Simulation summary

the reaction H2O* → OH* + H* on Ru(10-15) precovered with 1.2 dmpd per nm², 1.69 nm² cell, dmpd: 2,4-dimethylpentadienyl
functional: RPBE//rev-vdW-DF2
remark: the clean surface's cell may differ in width
transition-state energy relative to that on the clean surface, both referenced to the gas phase: 0.09 eV